Computed values

1. gaseous RhOI, name: iodooxorhodium: ωB97X-D3(BJ) Rh-O distance 1.652 Å, Rh-I distance 2.502 Å, I-Rh-O angle 120 degrees
2. homogeneous gas-phase protolytic reaction between RhCl3 and CH3OH producing Rh(CH3O)Cl2 and HCl: ωB97X-D3(BJ) Rh-O distance (new bond in the first product) 1.79 Å, Rh-O Mayer bond order (new bond in the first product) 1.03, Hirshfeld charge on the Rh in the first product 0.48 e, H-Cl distance (new bond in the second product) 1.28 Å, H-Cl Mayer bond order (new bond in the second product) 0.99